{"compound": "(1 0 0) CaYAgS₃ surface", "space_group": "P2₁/m, no. 11", "system": "21.9 Å film", "method": "mBEEF", "electron affinity (EA) [eV]": 4.56}